Simulation summary

- fourth transition state in the aqueous oxidation of the Ge-Sn bond of GeF3-SnH3 (a cluster model of GeSn) by H2O2, 3 further explicit waters, etchant at 1 mol/L, multistep oxidation; at this point: Ge-O forms and O-O breaks: B3LYP-D4/C-PCM Ge-Sn bond distance (bond to the leaving group) 4.599 Å, magnitude of the imaginary wavenumber 474 cm⁻¹, Ge-O distance (forming bond) 2.289 Å, angle between the forming bond and the leaving-group bond 33 °